Simulation summary

According to DFT-r2SCAN, Sr6CaSn(BO3)6 in R-3, no. 148 has an electron effective mass of 0.71 m_0.

At the r2SCAN+rVV10 level, C10H18O3 in P-1, no. 2 shows a formation energy relative to the convex hull of 88 meV/atom, a cohesive energy (E_coh) of 4.46 eV/atom and a mass density of 1.30 g cm⁻³.

At the DFT-r2SCAN level, Sr2Zn3GaSn4 in P-4m2 (remark: elastically unstable) shows a mass density of 6.13 g cm⁻³.

According to DFT-r2SCAN, Mg17CuAl11 in Cm, no. 8 has a ħω_p of 4.14 eV, an rms electron group velocity at EF of 6.36 ×10⁵ m/s, an electrical resistivity times electron MFP of 19.6 ×10⁻¹⁶ Ω m², a minimum plasma frequency of 4.08 eV, a ħω_p (max) of 4.24 eV and an electrical resistivity times electron mean free path (ρ·λ) for transport along the best axis of 18.9 ×10⁻¹⁶ Ω m².

At the DFT-r2SCAN level, Na3CeSb2S6 in C2/m shows a calculated direct band gap of 0.94 eV and a calculated electronic band gap Eg with SOC included of 0.84 eV.

According to DFT-r2SCAN, Y2Ru2Zn in Immm, no. 71 has a D(EF) of 0.67 per eV per atom.

According to DFT-r2SCAN, La5Ag4Ga in P4/mmm, no. 123 has a shortest La–Ga distance of 3.26 Å and a shortest La–Ag distance of 3.28 Å.

At the r2SCAN+rVV10 level, Sc2PuCl6 in C2/m, no. 12 shows an electron effective mass of 5.10 m_0.